Computed values

orthorhombic Ca4MgTe2S3 [Imm2] by DFT-LDA (remark: doubtful: the cell and its end members may not have kept one structure) => alloy formation enthalpy from the Immm parent compounds Ca4MgS5 and Ca4MgTe5 77.04 meV per atom